Calculated properties

| Formula | System | Functional | Remark | QCC C_Q for In-115 [MHz] |
|---|---|---|---|---|
| amorphous In-Ga mixed oxide with a molar In-to-Ga ratio of 3:1 | In atom (bonded to 5 O; 3.50 Å from the defect) at an O vacancy (charge 0; the missing O was bonded to 3 In and 1 Ga; nearest metals Ga at 1.6 Å, In at 2.0 Å, In at 2.3 Å, In at 2.7 Å and Ga at 3.4 Å) | HSE06 on r²SCAN geometries | such values missed their lab check, which had only other elements; a learned potential made the glass; it may ionize in a larger cell | 184 |